DFT results

formula & symmetry & method & remark & net magnetic moment [μB/atom] \\
\hline
V3O7 & I4/mmm & r2SCAN meta-GGA & the magnetic order is undecided & 0.10 \\